DFT results

r²SCAN+rVV10 gives a shorted capacitor of polar (Pca21) Hf0.5Zr0.5O2 (001) between Ta-ended TaN(111) electrodes (8 cation planes thick, ordered alloy, rock-salt TaN strained to fit the film, abrupt single-domain model, polarization counted from cubic fluorite, with 1 O added for each outermost cation at its top interface, polarized toward the top interface, at the interface that the polarization points away from) (remark: not checked against measurements; an electrode reconstructed) a density of atomic contacts across the interface between film-side Zr and electrode-side Ta of 13.9 per nm², a d_min(Zr_film–Ta_electrode) of 2.94 Å and a mean contact distance between the film's zirconium and the electrode's tantalum atoms of 3.45 Å.